{"compound": "Sc6TaSbO2", "space_group": "Fm-3m, no. 225", "method": "SevenNet-0 (machine-learned potential)", "polycrystalline shear modulus in the Voigt-Reuss-Hill approximation [GPa]": 46.08, "Young's modulus (Voigt–Reuss–Hill average) [GPa]": 124.7, "C11 [GPa]": 214.2, "C12 [GPa]": 104.2, "C44 [GPa]": 40.92, "Voigt-Reuss-Hill Poisson ratio ν_VRH": 0.352}
{"compound": "SrCuInSe3", "space_group": "P2_1/m, no. 11", "method": "DFT (PBEsol)", "polycrystalline shear modulus in the Voigt-Reuss-Hill approximation [GPa]": 25.37, "Young's modulus (Voigt–Reuss–Hill average) [GPa]": 64.64, "Voigt-Reuss-Hill Poisson ratio ν_VRH": 0.274, "speed of sound (longitudinal, polycrystalline) [km/s]": 3.743, "transverse wave speed cT in a polycrystalline solid [km/s]": 2.089}
{"compound": "In7NAs6", "space_group": "R3m, no. 160", "method": "PET-OMat-S (machine-learned potential)", "polycrystalline shear modulus in the Voigt-Reuss-Hill approximation [GPa]": 24.11, "Young's modulus (Voigt–Reuss–Hill average) [GPa]": 62.63, "C11 [GPa]": 84.35, "C12 [GPa]": 37.59, "C13 [GPa]": 29.78, "C33 [GPa]": 105.0}
{"compound": "ordered Cu3Se1.5S0.5", "space_group": "R3, no. 146", "method": "MACE-MPA-0 (machine-learned potential)", "polycrystalline shear modulus in the Voigt-Reuss-Hill approximation [GPa]": 20.28, "Young's modulus (Voigt–Reuss–Hill average) [GPa]": 54.17, "maximum phonon frequency at Γ (simulation cell) [cm^-1]": 240.9, "mixing energy relative to Cu3S2 and Cu3Se2 in the R32 structure [meV per atom]": 3.148, "Voigt-Reuss-Hill Poisson ratio ν_VRH": 0.335, "speed of sound (longitudinal, polycrystalline) [km/s]": 3.593}
{"compound": "MgTaPt6", "space_group": "Cmmm, no. 65", "method": "EAM (force field)", "polycrystalline shear modulus in the Voigt-Reuss-Hill approximation [GPa]": 30.65, "Young's modulus (Voigt–Reuss–Hill average) [GPa]": 87.27, "maximum phonon frequency at Γ (simulation cell) [cm^-1]": 360.4, "mixing energy relative to TaPt3 and MgPt3 in the I4/mmm structure [meV per atom]": -54.53, "Voigt-Reuss-Hill Poisson ratio ν_VRH": 0.424, "speed of sound (longitudinal, polycrystalline) [km/s]": 3.582}
{"compound": "HfCuGaAl", "space_group": "Pmmm, no. 47", "method": "PET-OMAD-S (machine-learned potential)", "polycrystalline shear modulus in the Voigt-Reuss-Hill approximation [GPa]": 64.60, "Young's modulus (Voigt–Reuss–Hill average) [GPa]": 162.7, "Voigt-Reuss-Hill Poisson ratio ν_VRH": 0.260, "speed of sound (longitudinal, polycrystalline) [km/s]": 4.681, "transverse wave speed cT in a polycrystalline solid [km/s]": 2.668, "Debye temperature from elastic constants [K]": 354.1}
{"compound": "Y3Fe2Hg", "space_group": "P4/mmm", "method": "HISS", "remark": "not the ground state; doubtful", "polycrystalline shear modulus in the Voigt-Reuss-Hill approximation [GPa]": 36.14, "Young's modulus (Voigt–Reuss–Hill average) [GPa]": 91.17, "C11 [GPa]": 91.63, "C12 [GPa]": 51.74, "C13 [GPa]": 48.56, "C33 [GPa]": 92.24}
{"compound": "Zn3S2Te", "space_group": "I-4m2, no. 119", "method": "Stillinger-Weber (force field)", "polycrystalline shear modulus in the Voigt-Reuss-Hill approximation [GPa]": 29.02, "Young's modulus (Voigt–Reuss–Hill average) [GPa]": 78.61, "C11 [GPa]": 167.5, "C12 [GPa]": 62.28, "C13 [GPa]": 68.25, "C33 [GPa]": 100.3}
{"compound": "ZrAgAl2", "space_group": "P4/mmm, no. 123", "method": "EAM (force field)", "polycrystalline shear modulus in the Voigt-Reuss-Hill approximation [GPa]": 8.88, "Young's modulus (Voigt–Reuss–Hill average) [GPa]": 25.67, "C11 [GPa]": 78.91, "C12 [GPa]": 77.17, "C13 [GPa]": 75.89, "C33 [GPa]": 84.03}
{"compound": "In4AsBi3", "space_group": "P-43m, no. 215", "method": "hybrid DFT (HSE06)", "polycrystalline shear modulus in the Voigt-Reuss-Hill approximation [GPa]": 19.65, "Young's modulus (Voigt–Reuss–Hill average) [GPa]": 50.70, "C11 [GPa]": 58.19, "C12 [GPa]": 31.32, "C44 [GPa]": 25.35, "Voigt-Reuss-Hill Poisson ratio ν_VRH": 0.290}
{"compound": "LaYW2N6", "space_group": "Amm2", "method": "PET-OMAD-S+D3(BJ) (machine-learned potential)", "polycrystalline shear modulus in the Voigt-Reuss-Hill approximation [GPa]": 57.91, "Young's modulus (Voigt–Reuss–Hill average) [GPa]": 153.4, "maximum phonon frequency at Γ (simulation cell) [cm^-1]": 942.1, "Voigt-Reuss-Hill Poisson ratio ν_VRH": 0.324, "speed of sound (longitudinal, polycrystalline) [km/s]": 5.245, "transverse wave speed cT in a polycrystalline solid [km/s]": 2.675}
{"compound": "CdAlBiS", "space_group": "R3m", "method": "DFT (PBEsol)", "polycrystalline shear modulus in the Voigt-Reuss-Hill approximation [GPa]": 19.00, "Young's modulus (Voigt–Reuss–Hill average) [GPa]": 50.36, "C11 [GPa]": 78.05, "C12 [GPa]": 35.22, "C13 [GPa]": 29.39, "C33 [GPa]": 88.00}